Computed values

Sr$_{4}$Ti$_{3}$O$_{10}$ in the Ruddlesden-Popper structure with lanthanum on strontium sites and scandium on titanium sites (2 La and 2 Sc in 2 formula units), minimum-energy arrangement found, unstressed, space group P1, Ruddlesden-Popper parent axes a ≤ b by PBEsol on r2SCAN+rVV10 geometries (remark: not checked against measurements; the Ruddlesden-Popper cell can't hold tilts that may lower it) -> average scandium Born charge along a 4.61 e, average Born effective charge of Sc along the b axis 4.61 e, mean Born effective charge Z*$_{cc}$ of Sc 4.25 e, average titanium Born charge along a 6.42 e, average Born effective charge of Ti along the b axis 6.39 e, mean Born effective charge Z*$_{cc}$ of Ti 5.60 e